First-principles data

Task: estimate the DFT (LDA) result for GaIn₂Te₂Se (space group P-3m1) (+3% isotropic strain within the (11-20) plane).
Answer: strain energy 12.64 meV per atom and average in-plane normal stress (+ tensile, − compressive) 2.693 GPa

Task: estimate the DFT-PBEsol result for ordered Mg₀.₂₅Cd₀.₇₅S (space group P-43m) (-2.4% biaxial (001) strain at constant perpendicular cell length).
Answer: strain energy 11.61 meV per atom and average in-plane normal stress (+ tensile, − compressive) -3.378 GPa